Computed values

Crystal, Symmetry, Functional, Remark, Density of states N(E) averaged over approximately E_F ± 0.2 eV [states/eV per atom]
intermetallic V₆PtMg, "Pm3̄, cubic", r2SCAN meta-GGA, "doubtful: the average over energy may be far from the value at the Fermi level itself, and can even change the other way", 1.124